cation-anion co-doped bulk Al0.75Sc0.25N in the graphite-like hexagonal phase (sheets held planar, Si replacing 8.33% of cations and C replacing 8.33% of anions), stress-free, one quasi-random Al32Sc12Si4C4N44 cell / HSE06 on r2SCAN+rVV10 geometries (remark: not checked against measurements) / relative energy with respect to the wurtzite phase: 166.2 meV per formula unit
added iridium atom in amorphous SiOₓ at x = 1.75, charge +1, Fermi level at mid-gap, mean over cells' lowest sites / DD-PBE0 on r2SCAN geometries (remark: not checked against measurements; the glass is a bond-switching model) / solution energy relative to a free iridium atom: -2.98 eV
bilayer of a-HfO2 on top of a-InGaZnO4, In atom (bonded to 4 O at 2.01 to 2.18 Å; 2.4 Å from the defect's centre; 1.5 Å into the amorphous InGaZnO4 from the interface) at an O vacancy (charge 0; 2.4 Å into the amorphous InGaZnO4 from the interface) in a stack / HSE06 (remark: one small model of the interface; includes a wider rearrangement of the stack; atoms move off their sites) / IAO partial charge on In in the ground state: 1.14 e
Ru(C2O4)2(H2O)2²⁻ ion in water solution, octahedral, singlet, ligand bound by 4 carboxyl O; ligand, in any protonation state: oxalate / ωB97M-V/SMD//B3LYP-D4 with no outer waters / Ru charge in Knizia's intrinsic atomic orbital scheme: 0.85 e / mean intrinsic atomic orbital charge per oxalate ligand: -1.57 e / mean q_IAO per H₂O ligand: 0.15 e / intrinsic atomic orbital (IAO) charge of the most positive hydrogen: 0.431 e
interstitial N at the coincidence interface of Si-terminated CoSi2(111) with two sheets of graphene, most stable interstitial site that displaces no host atom, one solute atom per 1.10 nm², matched at 3:7 surface cells, rotated by 10.9°, graphene strained by 0.1% and 0.1% / r2SCAN+rVV10 (remark: not checked against measurements; an idealized interface, with no sites tried inside the graphene) / segregation energy from its most stable form, which pushes one Co off its site into an interstice, in bulk CoSi2 (negative if bound): -0.82 eV
wurtzite-type BeO with zinc substituted on 25% of the cation sites, stress-free, one quasi-random Be36Zn12O48 cell, uniform polarization reversal through the layered hexagonal structure / r2SCAN (remark: the same calculation in r2SCAN+rVV10 missed its lab check; real films switch at far lower fields) / Ec (intrinsic, max. path slope, forward): 41.2 MV/cm / homogeneous-switching coercive field from the path's steepest slope, backward: 40.6 MV/cm
uncoated AlN(10-10) substrate, ordered monolayer of the thiol C6HF5S (R-SH → RS* + H*, R = pentafluorophenyl, H* on a surface anion), 2.59 molecules per nm², 2 per cell / BEEF-vdW on rev-vdW-DF2 geometries (remark: this kind of calculation missed its lab check; such changes were mostly too negative) / work function change upon coating (vacuum level shift, no band bending): 0.55 eV
clean α-quartz SiO2(0001) terminated with Si–O–Si bridges, reaction N2H4 → NHNH2* + H* (dissociative adsorption), 1.44 nm² cell / HSE06-D3(BJ)//r2SCAN+rVV10 with a ωB97M-V cluster correction (remark: r2SCAN+rVV10 missed its lab check on barriers; another bond may react more easily; may be largely strain; the saddle covers only part of the step; the saddle may be that of another motion) / transition-state energy above the adsorbed reactants: 2.55 eV / TS energy relative to isolated reactants: 2.19 eV
Al(Me-amd)I2 on the Al-terminated NiAl(100) surface, Me-amd: N,N'-dimethylacetamidinate / detailed balance with unit sticking on rev-vdW-DF2 (remark: this method missed its lab check on binding energies; a bond is so stretched that an adsorbate may be little more than its pieces) / desorption rate constant at 200 °C, log10(k/s⁻¹): -17.7 / desorption rate constant at 300 °C, log10(k/s⁻¹): -10.9 / desorption rate constant at 400 °C, log10(k/s⁻¹): -6.2
second intermediate in the aqueous oxidation of the Si-P bond of Si(OH)3-PH2 (a cluster model of phosphorus-doped silicon) by HO2⁻, 3 further explicit waters, etchant at 1 mol/L, multistep oxidation; at this point: with the bond broken and a new group on the center / B3LYP-D4/C-PCM / r(Si–P_leaving): 4.453 Å
pristine Pt(111), ordered monolayer of the alcohol C12H26O (R-OH → RO* + ½ H2, R = dodecyl) / rev-vdW-DF2 (remark: this kind of calculation missed its lab check) / surface coverage that minimizes the energy per molecule (out of 3.75, 4.28 and 5): 3.75 molecules/nm²
amorphous In-Ga-Zn oxide (In:Ga:Zn = 4:2:3), O atom (neighbours Ga at 1.81 Å (which has 3 O), Ga at 1.84 Å (4 O), Zn at 1.98 Å (4 O); 2.88 Å from the defect) at an O vacancy holding one H (charge -1; as H on metal; the missing O was bonded to 2 In and 1 Ga; nearest metals In at 1.8 Å, In at 1.8 Å, Ga at 2.1 Å, In at 3.1 Å and Ga at 3.2 Å) / HSE06 on r2SCAN geometries (remark: such values missed their lab check; a learned potential made the glass; it may ionize in a larger cell; metals trap two of the electrons, and in HSE06 such forms are almost never as stable as charge +1) / C_Q (e²qQ/h) of ¹⁷O: 5.05 MHz / quadrupole asymmetry parameter η: 0.73
near-interface V_N–Cl defect in the Al2SiO5/GaN(0001) stack, 1.5 Å into the GaN from interface 1, the Ga face, (0001), of GaN against Al2SiO5 / r2SCAN (remark: one site in one model; the defect moves or rebonds away from this site; includes a wider rearrangement of the stack; not checked against measurements) / passivation energy referenced to molecular Cl2 (negative = exothermic, EF at mid-gap of GaN): 0.06 eV / reaction energy of passivation by HCl with 1/2 H2 released (negative if exothermic), EF at mid-gap of GaN: 1.03 eV
amorphous In-Ga-Zn oxide (In:Ga:Zn = 4:1:1), O atom (bonded to 2 In, 1 Ga and 1 Zn; to 2 In and 1 Ga without the defect; 1.76 Å from the defect) at an O vacancy holding one H (charge -1; as H on metal; the missing O was bonded to 2 In, 1 Ga and 1 Zn; nearest metals Zn at 2.0 Å, In at 2.2 Å, In at 2.3 Å, Ga at 2.5 Å and Ga at 3.3 Å) / HSE06 on r2SCAN geometries (remark: such values missed their lab check; a learned potential made the glass; it may ionize in a larger cell; metals trap two of the electrons, and in HSE06 such forms are almost never as stable as charge +1) / C_Q (e²qQ/h) of ¹⁷O: -2.51 MHz
the gas-phase protolysis SnCl2 + CH3CH2OH → Sn(CH3CH2O)Cl + HCl / collision-limit rate theory on PW6B95-D3(BJ)//ωB97X-D3(BJ) (remark: the same calculation in ωB97M-V missed its lab check on rates; no saddle was found, and the real rate may be far lower) / log10 of an upper bound on the high-pressure-limit rate coefficient in cm³ molecule⁻¹ s⁻¹ at 100 °C: -17.6 / log10 of an upper bound on the high-pressure-limit rate coefficient in cm³ molecule⁻¹ s⁻¹ at 200 °C: -16.1 / log10 of an upper bound on the high-pressure-limit rate coefficient in cm³ molecule⁻¹ s⁻¹ at 300 °C: -15.1 / log10 of an upper bound on the high-pressure-limit rate coefficient in cm³ molecule⁻¹ s⁻¹ at 400 °C: -14.4
amorphous mixed oxide of indium, gallium and zinc in the atomic proportions 1:4:1, O atom (neighbours Ga at 1.80 Å (which has 4 O), Ga at 2.03 Å (3 O), In at 2.11 Å (5 O); 3.17 Å from the defect) at an O vacancy (charge 0; the missing O was bonded to 1 In and 3 Ga; nearest metals Ga at 1.5 Å, Ga at 2.0 Å, Ga at 2.4 Å, In at 2.5 Å and Ga at 3.2 Å), 1 eV broadening, energy scale calibrated to ZnO's measured peak / r2SCAN with a full core hole (remark: such values missed their lab check; a learned potential made the glass) / O K-edge absorption onset at a cross section of 0.25 Mb: 531.70 eV / O K-edge absorption centroid position in the 528–548 eV window: 538.49 eV / O K-edge XAS peak position (1st of 3 peaks): 533.6 eV / energy position of oxygen K-edge XANES peak 2 of 3: 535.9 eV / energy of the 3rd of 3 peaks in the O K-edge XAS spectrum: 544.8 eV
disilicon dinitride oxide (No. 36), Ti dopant on a Si site (Ti_Si), net spin 1 μB at charge -1 and 2 μB at charge -2 / r2SCAN (remark: one charge is never the lowest (negative U); the spin is unsure; one charge would lose its carrier to a band; from an extrapolated curve; such values missed their lab check) / relaxation energy in charge state -2, from the equilibrium geometry of charge state -1: 0.74 eV / S (q = -2, from the q = -1 geometry): 14
cubic Y2O3 (Ia-3), N on O's site next to N on O's site, charge +1, spin 1/2, about C2 symmetry, nucleus: N with 1 N at 1.38 Å and 3 Y at 2.27 to 2.48 Å, part of the defect and with the most spin, mean of 2 alike / HSE06 / isotropic hyperfine parameter A_iso of ¹⁴N: 12.9 MHz / dipolar hyperfine coupling T of ¹⁴N (A∥ = A_iso + 2T): 21.8 MHz / CQ(¹⁴N): -4.29 MHz / η: 0.43 / atomic spin population (Voronoi partitioning): 0.445 electrons / s-orbital spin population in the atom's PAW sphere: 0.010 electrons
reaction Ru(cod)(CO)3* + O* → Ru(cod)(CO)2* + CO2* on Ru(0001) precovered with 7.5 O per nm², 1.59 nm² cell, cod: 1,5-cyclooctadiene / harmonic transition-state theory on optB88-vdW//rev-vdW-DF2 (remark: the same calculation in rev-vdW-DF2 missed its lab check on clean surfaces' barriers; a ligand is bound by another atom than usual; the barrier may be too low, as DFT didn't follow the whole path; DFT didn't follow the whole path; may be too fast, as any rise to the separated fragments isn't counted) / log10 of the forward rate constant in site⁻¹ s⁻¹ at 200 °C and unit coverages: -5.8 / log10 of the forward rate constant in site⁻¹ s⁻¹ at 300 °C and unit coverages: -2.4 / log10 of the forward rate constant in site⁻¹ s⁻¹ at 400 °C and unit coverages: 0.0
hafnium silicate (No. 141), complex formed by a Hf monovacancy and a F dopant on an O site (V_Hf–F_O), charge 0, spin 1/2, about C1 symmetry, nucleus: Hf with 8 O at 2.11 to 2.27 Å, 4.59 Å from the atom with the most spin / HSE06 (remark: this charge is never the stable one) / atomic spin population (Voronoi partitioning): -0.001 electrons / integrated d spin density inside the atomic PAW sphere: -0.001 electrons
monoclinic gallium oxide, complex formed by an O monovacancy and a Zn dopant on a Ga site (V_O–Zn_Ga), in its lowest form at each charge / DD-r2SCAN (remark: not checked against measurements) / V_rel (q = -1, EF = VBM): -0.2 Å³ / defect relaxation volume in charge state -1 at EF = E_CBM: -7.4 Å³ / strain derivative of the defect formation energy, dE_f/dε, for biaxial tension in the (001) plane, q = -1, EF at the VBM: 44 meV/% / strain derivative of the defect formation energy under uniaxial tension along [100], charge state -1, Fermi level at the VBM: -40 meV/%
Si0.5Ge0.5(100), with OH on each dimer's Si and H on its Ge, on alternate sides of the row, band of the antisymmetric Hf-Cl stretch of Cl bonded to Hf (mixed with the motion of the slab's own bonds; 2 modes per cell) at the reacting site after the step O-H* + HfCl4 → O-HfCl3* + HCl, 1.2 nm² cell / PBEsol (remark: one random arrangement of the alloy; the product may have lower forms) / mean length of the bonds involved in the stretch: 2.314 Å
Ni at the Σ7 (321)[-111] symmetric tilt grain boundary in bcc Mo, substituting for Mo, 1.08 solute atoms per nm² / PBEsol + Landauer transport (remark: the same calculation in r2SCAN missed its lab check on pure metals' clean boundaries; may not be converged) / additional specific resistance due to the solute: 0.077 fΩ m² / area-normalized resistance: 0.816 fΩ m² / R̄: 50.1 % / area-normalized Landauer conductance: 0.6146 ×10¹⁵ S/m²
clean GaSb(110), reaction PH2C(CH3)3(g) → PHC(CH3)3* + H* (dissociative adsorption; PHC(CH3)3 goes to the Ga atom and H to the Sb atom) at two bonded surface atoms (bare Ga and bare Sb), 1.58 nm² cell / r2SCAN+rVV10 (remark: not checked against measurements) / precursor-state adsorption energy before reaction (negative = bound): -1.19 eV / energy of reaction, from isolated reactants to product: -0.28 eV